Simulation summary

Compound & Case & Method & Remark & Result \\
\hline
OH-terminated α-cristobalite SiO2(101) (single silanols, 4.9 OH/nm²) & tetrakis(ethylmethylamido)hafnium adsorbed, 1.63 nm² supercell & r2SCAN+rVV10 & - & change in the surface-normal dipole moment per cell on adsorption, positive if its positive end is on the vacuum side 0.82 e Å; ZPE correction to the adsorption energy 0.05 eV; ΔS_ads (harmonic, 250 °C, 1 bar) -235 J/(mol K) \\
W(110)-(2×1)-O (0.5 ML, threefold hollow sites) & reaction [C4H9S]* + MoCl5 → Cl* + [C4H9S]MoCl4* at a full inhibitor layer of butanethiol (bound by BuSH → C4H9S* + ½ H2; 5.3 per nm²), less one molecule per cell,, lateral cell area 1.70 nm², under 10 Pa of gas & transition-state theory on r2SCAN+rVV10 & not checked against measurements; each molecule is taken to wait as the bound ion; from a constrained structure, not a true saddle; the adsorbed precursor is ionized, so this holds only at about one per cell; the reference layer relaxed to a lower form; the top may be a constrained point on the way into the layer; with estimated vibrations & Arrhenius activation energy for reaction from the adsorbed state (400 °C) 0.40 eV; log10 A (s⁻¹), reaction from the adsorbed state, 400 °C 12.4; log10 of the first-order rate constant for reaction of the adsorbed species, in s⁻¹, at 400 °C 9.4; log10 of the site-normalized forward reaction rate in s⁻¹ at 400 °C, treating the reaction as irreversible 4.1 \\
aminated monoclinic HfO2(001), with 3.8 bridging NH2 and 3.8 bridging OH per nm² & reaction [C6H5N]H* + HfCl4 → [C6H5N]HfCl3* + HCl at a full inhibitor layer of aniline (bound by aniline + NH2* → C6H6N* + NH3; 3.8 per nm²), less one molecule per cell,, 1.06 nm² cell & rev-vdW-DF2//r2SCAN+rVV10 & not checked against measurements; from a constrained structure, not a true saddle; the slab has a lower form; the true top may be higher & TS energy relative to separated reactants -0.25 eV; activation energy Ea referenced to the adsorbed state 1.24 eV \\
Ru (0001), bare & inhibitor layer of imidazole (bound by imidazole → C3H3N2* + ½ H2), 1.57 nm² supercell & rev-vdW-DF2//r2SCAN+rVV10 & r2SCAN+rVV10 missed its lab check on layers' densities and losses; this form may be reached only by further steps & reaction energy per additional molecule on increasing the coverage from 0 to 0.6 nm⁻² -1.44 eV \\